{"compound": "β-Si3N4(0001) (NH2: 6.0 nm⁻², NH: 6.0 nm⁻²)", "system": "etch step (*N)SiF3 + H2S(g) → *NH + SiF3(SH)(g) (H2S breaking the last Si-N back bond; once the site has reacted with 2 HF; the site also has a dative bond), 1.50 nm² surface cell", "method": "r2SCAN+rVV10", "remark": "other bonds change too; the reference surface relaxed to a lower form; charges from the smooth valence density", "AIM atomic charge of the reacting Si at the TS geometry [e]": 3.22, "AIM atomic charge of the reacting N at the TS geometry [e]": -2.12, "AIM atomic charge of the reacting S at the TS geometry [e]": -0.49, "AIM atomic charge of the reacting H at the TS geometry [e]": 0.37}